DFT results

1. CsSSbTe (R3m): GAM E_f -0.45 eV/atom
2. CaMg2Zn3 (P4/mmm): GGA-PBEsol E_f -0.12 eV/atom
3. Sc2CoRu2Ir (C2/m): MACE-MPA-0 (machine-learned potential) E_f -0.47 eV/atom
4. Au3RbSe2 (P-3m1): PET-MAD-S 1.6+D3(BJ) (machine-learned potential) E_f -0.45 eV/atom
5. InY4Zn (P4/mmm): LDA E_f -0.31 eV/atom
6. LiNbO3-type zinc metagermanate (R3c): WC E_f -1.59 eV/atom
7. barytocalcite Ba0.5Ca0.5CO3: GGA-PBEsol E_f -2.36 eV/atom
8. AgTaTiW (P4mm): r²SCAN E_f 0.10 eV/atom